At the GGA-PBE level, Pr4NiCd (F-43m) shows a formation energy of -0.2 eV per atom.

At the r²SCAN level, TaRuO4 (Pmmm) shows a formation energy of -2.1 eV per atom.

At the r²SCAN level, CaPbZr2O6 (Pmm2) (remark: doubtful: it includes the strain energy of another functional's geometry) shows a formation energy of -3.1 eV per atom.

According to GGA-PBE, NiRu2Co (P-6m2) (remark: doubtful: it includes the strain energy of another functional's geometry) has a formation energy of 0.2 eV per atom.

At the GGA-PBE level, Hf2GeO6 (P-3m1) (remark: doubtful: it includes the strain energy of another functional's geometry) shows a formation energy of -2.6 eV per atom.

At the GGA-PBEsol level, Zr3TaC4 (Pm-3m) shows a formation energy of -0.9 eV per atom.

According to revTPSS, CoNi6Al (P4/mmm) (remark: doubtful: it includes the strain energy of another functional's geometry) has a formation energy of -0.2 eV per atom.

According to r²SCAN, Ti2VWSi8 (C222) has a formation energy of -0.4 eV per atom.

According to vdW-DF-C09, WVC2 (Pmm2) has a formation energy of -0.2 eV per atom.

According to LDA, BaNbS3 (P63/mmc) has a formation energy of -1.7 eV per atom.

At the GGA-PBEsol level, Ag3SiP7 (P21/m) shows a formation energy of -0.1 eV per atom.

According to r²SCAN, SbB3P4 (Amm2) (remark: doubtful: it includes the strain energy of another functional's geometry) has a formation energy of 0.6 eV per atom.

According to SevenNet-l3i5 (machine-learned potential), In2Ga3P5 (C2) has a formation energy of -0.3 eV per atom.

At the GGA-PBE level, CaMnF4 (I4/mcm) shows a formation energy of -3.1 eV per atom.

At the GGA-PBEsol level, LaNi2Sn2 (I4/mmm) shows a formation energy of -0.6 eV per atom.

Measurements on InSb (zincblende, F-43m) find a formation enthalpy of -0.158 eV/atom (300 K). At the LDA level, InSb (P4/mmm) (remark: doubtful: it includes the strain energy of another functional's geometry) shows a formation energy of 0.1 eV per atom.

According to GGA-PBE, InGaNSb (Pmm2) has a formation energy of 0.1 eV per atom.

At the GGA-PBE level, VFeO3 (R32) (remark: doubtful: it includes the strain energy of another functional's geometry) shows a formation energy of -1.8 eV per atom.

According to r2SCAN+rVV10, Sc2AlGaN4 (P-1) (P-1 order with 60% unlike pairs) (remark: doubtful: it includes the strain energy of another functional's geometry) has a formation energy of -1.5 eV per atom.

According to r²SCAN, TiW (Pm-3m) has a formation energy of 0.1 eV per atom.

At the PET-OMat-S (machine-learned potential) level, ZrTiNbN3 (I4mm) shows a formation energy of -1.5 eV per atom.

At the r²SCAN level, a 2D sheet of WTe2 (remark: doubtful: it includes the strain energy of another functional's geometry) shows a formation energy of -0.1 eV per atom.

According to LAK, In3Au5O4 (C2/m) (remark: doubtful: it includes the strain energy of another functional's geometry) has a formation energy of -0.4 eV per atom.

According to MACE-MPA-0+D3(BJ) (machine-learned potential), GeSiN2 (P3m1) has a formation energy of -0.6 eV per atom.